Calculated properties

formula, space group, theory, result
monoclinic Ba₂Sr₃O(O₂)₄, "C2, No. 5", DFT-r2SCAN, mass density 5.15 g cm⁻³; energy relative to the most stable decomposition products 31 meV/atom; cohesive energy 4.69 eV/atom
Rh2TlAs2, I4/mmm, DFT-r2SCAN, rigidity modulus 25 GPa; elastic modulus (E) 65 GPa